First-principles data

| Crystal | Space group | System | Functional | Frequency of the lowest Γ-point optical mode (negative values denote imaginary frequencies) [1/cm] |
|---|---|---|---|---|
| rhombohedral BiGaF6 | R-3 | under biaxial strain of +1% in the (11-20) plane | PET-OMAD-S (machine-learned potential) | 87.59 |